DFT results

When SrGd2Co2O7 (P21) is calculated with r2SCAN+U, the B/G ratio is 2.52, the longitudinal wave speed cL is 5.73 km/s, the S-wave velocity VS is 2.92 km/s, the Debye velocity is 3.27 km/s, the Debye characteristic temperature is 424 K and the lower limit of lattice thermal conductivity is 1.2 W/(m·K).
We ran DFT (r2SCAN) on CaZnGeO₄ (#63) and found that its B/G ratio is 2.94, its longitudinal wave speed cL is 6.24 km/s, its S-wave velocity VS is 3.02 km/s, its Debye velocity is 3.39 km/s, its Debye characteristic temperature is 432 K and its lower limit of lattice thermal conductivity is 1.2 W/(m·K).